Hf₂Zr₂C₂SO (P2/m) by OFR2 (remark: doubtful: it includes the strain energy of another functional's geometry) => alloy formation enthalpy from the R-3m parent compounds Zr₄C₂SO and Hf₄C₂SO 2.931 meV/atom